Simulation summary

| formula | case | theory | remark | Fermi level above the monoclinic HfO$_{2}$ VBM at which charge states +2 and +1 have equal formation energy [eV] |
|---|---|---|---|---|
| V_O–H complex near the m-HfO$_{2}$(001)/a-SiO$_{2}$ interface | 0.8 Å into the monoclinic HfO2 from interface 2 | HISS | one site in one model; a metastable level in HSE06; the passivant doesn't stay bonded at the defect; includes a wider rearrangement of the stack; the same calculation in HSE06 missed its lab check | 2.77 |